Simulation summary

Calculations on the NH2OH + Si(OH)3(GeH3) reaction yielding Si(OH)3(ONH2) + GeH4 in water (undissociated molecules at 1 mol/L in pure water, no explicit solvent) with ωB97M-V/C-PCM//B3LYP-D4 (remark: checked against only a few measurements) yield a ΔG of reaction (25 °C) of -98.8 kJ/mol.
Calculations on the reaction AlCl3* → AlCl2* + Cl* on Al/Ni-terminated NiAl(110) precovered with 8.5 CO per nm² (0.94 nm² cell) with r2SCAN+rVV10//rev-vdW-DF2 (remark: the same calculation in rev-vdW-DF2 missed its lab check on clean surfaces' barriers; the barrier may be too high, as the path starts above the reactants' lowest state; the saddle has no imaginary mode on a rigid slab; it binds differently on the clean surface) yield a coverage-induced shift of the transition-state energy from its clean-surface value, both relative to the gas phase of 1.26 eV.
With DFT-r2SCAN, we obtain for an Be atom occupying an W site in amorphous W64B20N16 (mean over sites) (remark: not checked against measurements; a learned potential made the glass) a substitutional formation energy referenced to bulk Be and bulk W of 0.51 eV.
With ωB97M-V//r2SCAN+rVV10 with a CCSD(T) cluster correction, we obtain for the reaction O-GaEt2* + OH → O-GaEt(OH)* + Et (ligand's substitution by a radical; following O-H* + GaEt3 → O-GaEt2* + C2H6; the grafted Ga is bonded to one O and one OH of the surface) on α-cristobalite SiO2(101) terminated by 4.9 non-geminal single silanol groups per nm² (1.63 nm² cell) (remark: not checked against measurements; an electron probably moves on adsorption; the surface has already gained unpaired spins) an adsorption energy before reaction, E(adsorbed) − E(separated) of -1.98 eV.
Calculations on t-phase ZrO2 (P42/nmc) with 6.25% Na (cation-site basis) and 4.69% compensating O vacancies (O-site basis) (stress-free, one quasi-random Zr30Na2O61 cell) with HSE06 on r2SCAN+rVV10 geometries (remark: the same calculation in r2SCAN+rVV10 missed its lab check) yield a relative energy with respect to the ferroelectric Pca2_1 phase of -47.2 meV per formula unit.
With rev-vdW-DF2, we obtain for atomic Ni adsorbed on Ni-terminated δ-Ni2Si(100) (axes b < a < c) precovered with 5.7 CO per nm² (1.05 nm² cell) (remark: this method missed its lab check on clean surfaces) a formation energy relative to Ni(s) of 0.01 eV and a change in adsorption energy relative to the clean surface (positive = weaker binding) of -0.04 eV.
Calculations on a C atom (in C4H12N2Sb; bonded to 3 H and N; one of 4 alike) of the adsorbed product of the step Si-H* + Sb(NMe2)3 → Si-Sb(NMe2)2* + HNMe2 on Si(100)-(2×1):H with H–Si–Si–H dimers (coverage 0.85 per nm²) with r2SCAN+rVV10 (remark: the product may have lower forms) yield a C-H bond length (min) of 1.09 angstrom, a longest C–H bond of 1.10 angstrom, an interatomic distance between bonded C and N atoms of 1.45 angstrom and a height h above the top non-H atom of the adsorbate-free slab of 3.4 angstrom.
Calculations on the gas-phase electron–TaCl4(NiPr2) collision process yielding the TaCl3(NiPr2)⁺ fragment ion, a neutral Cl atom and 2 free electrons with B2GP-PLYP-D3(BJ)//ωB97X-D3(BJ) (remark: not checked against measurements) yield a minimum energy thermochemically required for the reaction at 0 K of 9.82 eV.
Calculations on the reaction Sc(cyclo[CCHCHCHCH])CpCl* → ScCpCl* + cyclo[CCHCHCHCH]* on Sc/Si-terminated ScSi(010) (axes c < a < b) with optB88-vdW//rev-vdW-DF2 (remark: the same calculation in rev-vdW-DF2 missed its lab check; the saddle has no imaginary mode on a rigid slab; DFT didn't follow the whole path) yield an intrinsic activation energy of the surface step, from the adsorbed reactant of 1.18 eV.
Calculations on the aqueous cleavage of the Hf-O bond of Hf(OH)3-OTi(OH)3 (a cluster model of doped or mixed HfO2) by F⁻ (3 further explicit waters, etchant at 1 mol/L, a path on which the metal first binds the new group) with r2SCAN-D4/SMD//B3LYP-D4 (remark: this method missed its lab check; the metal has fewer neighbors than in many solids, so may react far more easily than its film; the metal may hold too few waters; ωB97M-V's barriers on metals are below measured ones; forms with a further bridge, which can be much lower, were left out) yield a log10 of the Eyring rate constant per bond (s⁻¹) at 25 °C and 1 M etchant of 2.7.
With r2SCAN on HSE06 geometries, we obtain for B_Al-O_N in wurtzite AlN (charge 0, spin 1/2, about Cs symmetry, nucleus: Al with 4 N at 1.87 to 1.90 Å, 4.82 Å from the atom with the most spin, mean of 2 alike) (remark: the isotropic part lacks core polarization) a ²⁷Al isotropic hyperfine coupling constant of 16.9 MHz and a b(²⁷Al) = (A_∥ − A_iso)/2 of 0.87 MHz.
With optB88-vdW//rev-vdW-DF2, we obtain for the reaction cod* → cyclo[CCH2CH2CHCHCH2CH2CH]* + H* on Al/Cu-terminated θ-CuAl2(101) (cod: 1,5-cyclooctadiene) (remark: not checked against measurements) a reaction energy for separately adsorbed reactants and products of -0.05 eV.
Calculations on the MoN/o-ZrO2/MoN stack in short circuit ((001)-oriented Pca2_1 film, Mo-terminated (0001) electrodes) (8 cation planes thick, NiAs-type MoN strained to fit the film, abrupt single-domain model, polarization counted from cubic fluorite) with PBEsol on r2SCAN+rVV10 geometries (remark: the same calculation in r2SCAN+rVV10 missed its lab check; the electrode is strained by up to 7.6%; includes any change in the interface's bonding) yield a change in electron Schottky barrier height on polarization reversal (P away from minus toward the electrode) of -0.88 eV.
Calculations on a single molybdenum atom on the TiN(111) surface capped by a full NH monolayer at the lattice sites of the next nitrogen layer with r2SCAN+rVV10 (remark: this method missed its lab check on barriers; a lower site may have been missed; the adatom is metastable, as it's lower once it enters or rearranges the surface; it may sink or react before it hops; it has partly or wholly broken a bond of the surface; an idealized termination) yield a lowest-barrier direction's hop activation energy of 1.543 eV.
With r2SCAN with a full core hole, we obtain for an O atom (neighbours Zn at 2.09 Å (which has 4 O), In at 2.17 Å (6 O), In at 2.26 Å (6 O), In at 2.27 Å (6 O), Zn at 2.34 Å (4 O)) in a-In-Zn-O (cation ratio In:Zn = 1:3) (defect-free, quenched sample 7, rearranged to a lower form, 1 eV broadening, energy scale calibrated to ZnO's measured peak) (remark: such values missed their lab check; a learned potential made the glass) an onset energy of the oxygen K-edge NEXAFS spectrum at the 0.25 Mb level of 531.61 eV, an O K-edge XAS centroid (528–548 eV) of 538.25 eV, an oxygen K-edge absorption peak energy (1st of 3 peaks) of 533.1 eV, an energy of the 2nd of 3 peaks in the O K-edge XANES of 535.9 eV and an O K-edge XANES peak position (peak 3 of 3) of 537.7 eV.
With PBEsol at r2SCAN's lattice, we obtain for Sb_Si-F_i in zinc-blende Si0.5Ge0.5 (an ordered alloy, charge 0, Cs symmetry) (remark: the defect has a further local mode, which wasn't calculated) a length of the F–Si bond at the defect center in a supercell of 64 lattice sites with single-k-point sampling of 1.840 angstrom.